Computed values

r2SCAN molecular dynamics predicts that the recoil ejection of H from the surface of α-cristobalite SiO2(101) (4.9 single Si–OH per nm²) modified with HCl at 3.7 nm⁻² (kick along the outward normal to the H atom and not to its ligands, which has 1 H-Cl bond to the surface or its ligands and lies 0.40 Å below the highest atom, 1.63 nm² cell at 0 K) (remark: not checked against measurements) has an estimated final outward KE of ejected H following a recoil of 6.118 eV of 0.07 eV and an estimated final outward KE of ejected H following a recoil of 6.468 eV of 0.69 eV.